Computed values

wurtzite AlN [P63mc], scandium–yttrium defect pair (Sc_Al–Y_Al), charge -1, spin 1/2, about C1 symmetry, nucleus: Al with 4 N at 1.85 to 1.90 Å, 5.4 Å from the atom with the most spin
functional: r2SCAN on HSE06 geometries
remark: rough, as it's sensitive to the k-mesh; the isotropic part lacks core polarization
a_iso(²⁷Al): 17.3 MHz
b(²⁷Al) = (A∥ − A_iso)/2: 0.61 MHz